DFT-r2SCAN gives Cd2GeSb4Si (space group I-4) (remark: without LO-TO splitting) a top zone-centre optical mode of 325 cm⁻¹.
optB88-vdW predicts that BaCa3La2 (space group P4/mmm) has an average DOS within approximately ±0.4 eV of the Fermi level of 1.411 states/eV per atom.